DFT results

compound	symmetry	case	theory	remark	result
tetragonal K2 O4 Pt1 Rb1	I4̄m2	(100) surface plane, 9.5 Å thick layer	r2SCAN	-	density of states within about 0.2 eV of the Fermi level 1.413 states/eV per atom
tetragonal As1 Rh5 Ti1	P4/mmm	-	WC	-	density of states within about 0.4 eV of the Fermi level 0.832 states/eV per atom
monoclinic As3 B8 P5	Cm	-	MS1	-	electron effective mass 0.30 electron masses
tetragonal Cr1 H5 Rb2	P4/mmm	Cd(Cr), 1-in-4 replacement	vdW-DF2	not the ground state	substitution energy 1.82 eV
cubic Al4 La1 Sc1	F4̄3m	-	r2SCAN	-	lattice constant a 7.875 Å
monoclinic Br4 K1 O1 Os1	C2/m	2D form, 1L	r2SCAN+D3(BJ)	-	calculated band gap 0.00 eV
tetragonal Mn1 Nb1 Rh6	P4/mmm	W(Nb), 1-in-4 replacement	PBEsol	-	density of states within about 0.4 eV of the Fermi level 0.913 states/eV per atom; spin polarisation near the Fermi level 25.35 %; net spin moment of the cell 11.85 μB; largest spin moment on one atom 3.216 μB
HfSn3O8	Cm	neutral O interstitial, 36-atom cell, from the pure elements	r2SCAN	-	formation energy 1.42 eV
Pd2CuSn4	R-3m	-	SOGGA	-	density of states within about 0.2 eV of the Fermi level 0.373 states/eV per atom
vysotskite (palladium(II) sulfide)	P4₂/m	Zn(Pd) (site 3 of 3), 1-in-16 replacement	PET-OMat-S (machine-learned potential)	-	substitution energy -0.14 eV
cubic Cs1 H6 K1 Si1	F4̄3m	Kᵢ (q = 0), 72-atom cell, chemical potentials of the pure elements	r2SCAN	doubtful	formation energy 0.85 eV
Nb14MoRh	P4/mmm	W substituting for Nb (site 1 of 5), 1 in 28	r2SCAN+SOC	doubtful: it includes the strain energy of another functional's geometry	substitution energy 0.01 eV
hexagonal Mn1 Ni6 Zn1	P6̄m2	Mn(Ni) (q = 0) (site 1 of 2), 24-atom cell, chemical potentials of the pure elements	r2SCAN	doubtful	formation energy -0.02 eV
orthorhombic Ag1 Bi1 In1	Immm	-	r2SCAN	-	volume 25.0 Å³ per atom
orthorhombic Mo5 W7	Cmmm	W(Mo) (q = 0) (site 3 of 3), 24-site supercell	PBEsol+DMFT	-	largest lasting moment of a d shell in the paramagnet 0.076 μB; largest instantaneous moment of a d shell 1.730 μB
monoclinic Ga1 In2 Sb3	C2/m	-	LDA	-	density of states within about 0.4 eV of the Fermi level 0.610 states/eV per atom
Ca2BiSb	R3m	-	r2SCAN+SOC	doubtful: it includes the strain energy of another functional's geometry	formation energy -0.95 eV per atom
monoclinic gallium(II) iodide	C2	(100) surface plane, 12.4 Å thick layer	rMS-RPBEl	-	calculated band gap 2.80 eV
Mg3Y2Sc	P4/mmm	(110) surface, 7.8 Å film	r2SCAN	-	work function 3.71 eV
tetragonal As3 Ca2 Ni4 P1	P4̄m2	Se(P), 1-in-4 replacement	HSE06	-	substitution energy 0.17 eV
orthorhombic indium(II) iodide	Pnna	-	PBEsol	-	formation energy -0.67 eV per atom
triclinic Pb8 S1 Te7	P1̄	Sn(Pb) (site 2 of 4), 1-in-16 replacement	r2SCAN+rVV10	-	substitution energy 0.43 eV
indium monosulfide	-	Ga(In) in a sheet, 1-in-18 replacement	r2SCAN	-	electron affinity 4.43 eV
MgLa2GeO6	R-3	Sr substituting for La, 1 in 6	r2SCAN+D3(BJ)	-	calculated gap between filled and empty levels 0.000 eV
rhombohedral Ga1 O2 Pd1	R3̄m	(112̄0) surface plane, 8.8 Å thick layer	LDA	-	calculated band gap 0.00 eV
CrSnO2	P63/mmc	-	LDA	-	spin polarisation near the Fermi level 48.95 %; largest spin moment on one atom 2.820 μB
rhombohedral Mg2 Pb2 S5 Sn1	R3m	V(S) (q = 0) (site 5 of 5), 30-atom cell, chemical potentials of the pure elements	LDA	doubtful: it includes the strain energy of another functional's geometry	formation energy 2.87 eV
PbSnS2	-	(10-10) film, about 8 Å thick ({211} on the underlying cubic axes), with Hg for the outermost Pb	LDA	-	electron affinity 4.85 eV
triclinic Ba1 P10 Si7	P1	-	MGGAC	-	calculated widest gap near the Fermi level 1.321 eV; calculated gap between filled and empty levels 1.321 eV
Al1 Ga2 Ni2	-	(112̄0)-cut slab, ca. 8 Å thick, in the ordered crystal's own setting, outermost Al sites occupied by Si	PBEsol	-	work function 4.89 eV
IrAl2O6	P42/mnm	Zn substituting for Al, 1 in 8	PET-OMat-S (machine-learned potential)	-	substitution energy 5.29 eV
wurtzite MgTe	P63mc	Re substituting for Mg, 1 in 24	WC	doubtful: it includes the strain energy of another functional's geometry	substitution energy 6.43 eV